## bare (010) surface of NiSi (space group Pnma, b < a and b < c), surface Si atom (bonded to 4 Ni and Si, and to F of the adsorbate; 0.1 Å above the adsorbate-free surface's top heavy atom; one of 2 alike) beside reacted F2 (split into 2 × F (on Si)), adsorbed at a surface density of 0.89 × 10¹⁴ per cm²
r²SCAN+rVV10 results
remark: the thin slab distorts; the surface is metastable, as it has a lower form; other products may be lower
shortest bond length Si-Ni: 2.26 Å
longest bond length Si-Ni: 2.44 Å
bond length Si-Si: 2.48 Å
bond length Si-F (to the adsorbate): 1.60 Å